First-principles data

cubic La₃InS (space group Pm-3m) by PET-OMat-S (machine-learned potential) -> formation energy -0.96 eV/atom
rhombohedral Ag₂CaPbBr₆ (space group R3) by LC-ωPBE+SOC -> shear modulus (Hill average) 6.11 GPa, Young's modulus (Hill average) 17.15 GPa, elastic constant C11 37.20 GPa, elastic constant C12 25.19 GPa, elastic constant C13 25.78 GPa, elastic constant C33 36.65 GPa
rhombohedral Rb₂AuBr (space group R-3m) by DFT (PBEsol) -> static dielectric constant 5.9
tetragonal Mg₂Cd₃Se₅ (space group I-4m2) by HSE12 -> theoretical smallest direct gap 2.565 eV
triclinic AsF₄ (space group P1) by evGW0@r2SCAN -> theoretical smallest direct gap 9.542 eV
trigonal Ta₂TiCo₉ (space group P-3m1), -1.5% isotropic strain within the (0001) plane by r2SCAN meta-GGA -> volume 11.2 Å³/atom
monoclinic Ra₂SrWO₆ (space group C2/m) by DFT (PBEsol) -> static dielectric constant 28.3
KTaO3 (space group Pm-3m), +1% uniaxial strain along [110] by DFT-LDA -> energy relative to the unstrained cell 1.182 meV/atom, uniaxial stress, positive in tension 3.047 GPa